Calculated properties

- Ti<sub>6</sub>C<sub>5</sub> (titanium carbide), (110)-oriented slab, approximately 9 Å thick, with Nb on the outermost Ti sites: HISS (remark: doubtful) work function 2.99 eV